r²SCAN gives an O vacancy with added 2 H near the interface of SiO2 on 4H-SiC(11-20) (0.6 Å into the amorphous SiO2 from interface 1) (remark: one site in one model; the passivant doesn't stay bonded at the defect; this method missed its lab check) a O-H bond length (charge state 0) of 0.965 Å, a harmonic O-H stretch wavenumber (charge state 0) of 3731 cm-1, an anharmonic O-H stretch wavenumber (charge state 0) of 3536 cm-1, a harmonic O-D stretch wavenumber (charge state 0) of 2716 cm-1 and an anharmonic O-D stretch wavenumber (charge state 0) of 2612 cm-1.